Computed values

formula & symmetry & system & method & remark & isotropic hyperfine coupling constant of ¹⁷⁷Hf [MHz] & ¹⁷⁷Hf dipolar HFC A$_{dip}$ (A∥ = A$_{iso}$ + 2A_dip) [MHz] \\
\hline
monoclinic HfO2 & P21/c & Si on Hf's site next to Ti on Hf's site, charge +1, spin 1/2, about C1 symmetry, nucleus: Hf with 7 O at 2.01 to 2.35 Å, 2.35 Å from the atom with the most spin & DD-PBE0 on HSE06 geometries & a lower, rearranged state exists; the isotropic part lacks core polarization & -21.3 & -0.93 \\